DFT results

r²SCAN predicts that the (11-20) surface of BiIrTe6 (R-3) has a γ_surf of 0.29 J/m2.
r²SCAN gives monoclinic CdBe5Se6(102) (P2_1, No. 4) a γ_surf of 0.40 J/m2.
r2SCAN+rVV10 predicts that monoclinic Cs2TlP7(110) (Cm, No. 8) (remark: perhaps lowered by a distortion) has a γ_surf of 0.34 J/m2.
r2SCAN+rVV10 gives tetragonal Ac2O2Te(001) (I4/mmm, No. 139) (remark: may be polar) a γ_surf of 1.70 J/m2.